Simulation summary

Zn3Se2S (Cc) by HSE06 → calculated min. direct gap 2.59 eV, calculated E_g^SOC 2.49 eV, ρ 4.85 g cm⁻³, decomposition energy ΔE_d (compound minus competing phases) 6 meV/atom